Simulation summary

[MS2] Al2SnZr in No. 25 (remark: doubtful): mean Fermi speed = 4.889 10⁵ m/s